Calculated properties

Task: estimate the GGA-PBEsol result for the point defect Ga$_{Al}^{0}$ (site 1 of 3) in Zn$_{2}$GaAl$_{3}$O$_{8}$ in P1 (28 atoms per supercell).
Answer: mean outward shift of the defect site's first shell of neighbours 0.051 Å and largest shift of a host atom 0.056 Å

Task: estimate the GGA-PBE result for the point defect Va$_{Zr}^{0}$ in barium zirconium oxide (BaZrO$_{3}$) in I4/mcm (30 atoms per supercell).
Answer: mean outward shift of the defect site's first shell of neighbours 0.097 Å and largest shift of a host atom 0.144 Å

Q: What does GGA-PBEsol give for the point defect Sb$_{Bi}^{0}$ in Al$_{3}$GaSb$_{3}$Bi in Pmm2 (32 atoms per supercell)?
A: The mean outward shift of the defect site's first shell of neighbours is -0.055 Å and the largest shift of a host atom is 0.056 Å.

Q: What does PBE+D3(BJ) give for the point defect Va$_{W}^{0}$ (next to 6 Se) in tungsten sulfide selenide (WSeS) in P$\bar{6}$m2 (24 atoms per supercell)?
A: The mean outward shift of the defect site's first shell of neighbours is -0.083 Å and the largest shift of a host atom is 0.084 Å.

Q: What does GGA-PBE give for a neutral O vacancy (3-fold site) in monoclinic ZrO2 in P21/c (24-atom cell)?
A: The mean outward shift of the defect site's first shell of neighbours is 0.000 Å and the largest shift of a host atom is 0.090 Å.

Q: What does rVV10 give for the point defect Pt$_{Se}^{0}$ (site 8 of 8) in Pt$_{5}$S$_{2}$Se$_{8}$ in P1 (30 atoms per supercell)?
A: The mean outward shift of the defect site's first shell of neighbours is -0.044 Å and the largest shift of a host atom is 0.200 Å.

Q: What does GGA-PBE give for a neutral Ge vacancy in diamond-cubic Ge in Fd-3m (32-atom cell)?
A: The mean outward shift of the defect site's first shell of neighbours is -0.209 Å and the largest shift of a host atom is 0.209 Å.

Q: What does GGA-PBEsol give for the point defect Va$_{Ba}^{0}$ (site 2 of 2) in Ba$_{3}$ZrTi$_{2}$O$_{9}$ in Cmm2 (30 atoms per supercell)?
A: The mean outward shift of the defect site's first shell of neighbours is 0.074 Å and the largest shift of a host atom is 0.097 Å.

Q: What does GGA-PBEsol give for the point defect Va$_{Na}^{0}$ in Na$_{2}$FBr in R$\bar{3}$m (52 atoms per supercell)?
A: The mean outward shift of the defect site's first shell of neighbours is 0.314 Å and the largest shift of a host atom is 0.328 Å.

Q: What does r2SCAN+D3(BJ) give for the point defect Te$_{Se}^{0}$ (site 3 of 3) in Mo$_{4}$S$_{3}$Se$_{3}$Te$_{2}$ in Pm (24 atoms per supercell)?
A: The mean outward shift of the defect site's first shell of neighbours is 0.046 Å and the largest shift of a host atom is 0.063 Å.

Task: estimate the GGA-PBE result for the point defect Va$_{Ni}^{0}$ in PdNiGe in P4/nmm (24 atoms per supercell).
Answer: mean outward shift of the defect site's first shell of neighbours -0.047 Å and largest shift of a host atom 0.073 Å

Task: estimate the r²SCAN result for a neutral Ti-on-Hf antisite (site 1 of 2) in Hf3ZrTi2N6 in P-1 (24-atom cell).
Answer: mean outward shift of the defect site's first shell of neighbours -0.024 Å and largest shift of a host atom 0.052 Å

Q: What does GGA-PBEsol give for the point defect Va$_{Fe}^{0}$ in spinel GeFe$_{2}$O$_{4}$ (28 atoms per supercell)?
A: The mean outward shift of the defect site's first shell of neighbours is 0.092 Å and the largest shift of a host atom is 0.188 Å.

Task: estimate the GGA-PBE result for the point defect Va$_{Si}^{0}$ (site 3 of 4) in elemental silicon (Si) in C2/m (48 atoms per supercell).
Answer: mean outward shift of the defect site's first shell of neighbours -0.266 Å and largest shift of a host atom 0.403 Å

Task: estimate the r²SCAN result for the point defect W$_{Mo}^{0}$ (site 1 of 2) in TaWMo$_{2}$N$_{4}$ in P2/m (32 atoms per supercell).
Answer: mean outward shift of the defect site's first shell of neighbours -0.017 Å and largest shift of a host atom 0.023 Å

Task: estimate the GGA-PBEsol result for the point defect Va$_{Cu}^{0}$ in NbCu$_{2}$ in Fd$\bar{3}$m (24 atoms per supercell).
Answer: mean outward shift of the defect site's first shell of neighbours -0.126 Å and largest shift of a host atom 0.145 Å

Task: estimate the PBE+D3(BJ) result for the point defect Va$_{S}^{0}$ (site 3 of 3) in SnPt$_{2}$S$_{6}$ in P$\bar{3}$m1 (36 atoms per supercell).
Answer: mean outward shift of the defect site's first shell of neighbours 0.009 Å and largest shift of a host atom 0.086 Å

Q: What does GGA-PBE give for the point defect P$_{Ru}^{0}$ in LaRu$_{2}$P$_{2}$ in I4/mmm (25 atoms per supercell)?
A: The mean outward shift of the defect site's first shell of neighbours is 0.103 Å and the largest shift of a host atom is 0.622 Å.

Q: What does r²SCAN give for the point defect Va$_{Nb}^{0}$ (site 4 of 4) in Ta$_{2}$Nb$_{4}$AsP$_{5}$ in Cm (36 atoms per supercell)?
A: The mean outward shift of the defect site's first shell of neighbours is -0.038 Å and the largest shift of a host atom is 0.082 Å.

Q: What does GGA-PBE give for the point defect Va$_{Sn}^{0}$ (site 2 of 2) in HgZn$_{2}$Sn$_{3}$P$_{6}$ in P$\bar{4}$m2 (24 atoms per supercell)?
A: The mean outward shift of the defect site's first shell of neighbours is -0.076 Å and the largest shift of a host atom is 0.167 Å.

Q: What does GGA-PBEsol give for the point defect Ge$_{Sn}^{0}$ in SnGeO$_{4}$ in Pnc2 (24 atoms per supercell)?
A: The mean outward shift of the defect site's first shell of neighbours is -0.106 Å and the largest shift of a host atom is 0.147 Å.

Q: What does GGA-PBEsol give for a neutral Al vacancy (6-fold site) in InGaAl2O6 in Cm (30-atom cell)?
A: The mean outward shift of the defect site's first shell of neighbours is 0.290 Å and the largest shift of a host atom is 0.470 Å.

Q: What does r²SCAN give for the point defect Ag$_{Cu}^{0}$ in CuAgBr$_{2}$ in P$\bar{4}$m2 (32 atoms per supercell)?
A: The mean outward shift of the defect site's first shell of neighbours is 0.235 Å and the largest shift of a host atom is 0.237 Å.

Q: What does GGA-PBEsol give for the point defect Va$_{N}^{0}$ (site 2 of 2) in phenacite-type trigermanium tetranitride (28 atoms per supercell)?
A: The mean outward shift of the defect site's first shell of neighbours is -0.091 Å and the largest shift of a host atom is 0.112 Å.

Task: estimate the GGA-PBEsol result for the point defect Va$_{Cu}^{0}$ in černýite (copper cadmium tin sulphide) (32 atoms per supercell).
Answer: mean outward shift of the defect site's first shell of neighbours -0.058 Å and largest shift of a host atom 0.087 Å

Task: estimate the r²SCAN result for the point defect Va$_{O}^{0}$ (site 2 of 3) in SnSi$_{3}$O$_{8}$ in Immm (36 atoms per supercell).
Answer: mean outward shift of the defect site's first shell of neighbours -0.177 Å and largest shift of a host atom 0.810 Å

Task: estimate the r²SCAN result for the point defect Va$_{Si}^{0}$ (site 1 of 9) in Si$_{3}$C in P3m1 (36 atoms per supercell).
Answer: mean outward shift of the defect site's first shell of neighbours -0.456 Å and largest shift of a host atom 0.469 Å

Task: estimate the r²SCAN result for the point defect Zn$_{Cd}^{0}$ (site 2 of 3) in BeCd$_{3}$Zn$_{2}$S$_{6}$ in P3m1 (36 atoms per supercell).
Answer: mean outward shift of the defect site's first shell of neighbours -0.172 Å

Task: estimate the GGA-PBEsol result for the point defect Va$_{C}^{0}$ (site 1 of 6) in SnSi$_{5}$C$_{6}$ in P3m1 (48 atoms per supercell).
Answer: mean outward shift of the defect site's first shell of neighbours 0.062 Å and largest shift of a host atom 0.111 Å

Task: estimate the GGA-PBEsol result for a neutral Si-on-Ge antisite (site 2 of 5) in Ge5Si in P3m1 (24-atom cell).
Answer: mean outward shift of the defect site's first shell of neighbours -0.036 Å and largest shift of a host atom 0.042 Å

Task: estimate the r²SCAN result for a neutral W vacancy in TaWMo in I4mm (27-atom cell).
Answer: mean outward shift of the defect site's first shell of neighbours -0.024 Å and largest shift of a host atom 0.081 Å

Q: What does GGA-PBE give for the point defect Va$_{O}^{0}$ (4-fold site) in A-type lanthanum sesquioxide (30 atoms per supercell)?
A: The mean outward shift of the defect site's first shell of neighbours is 0.077 Å and the largest shift of a host atom is 0.117 Å.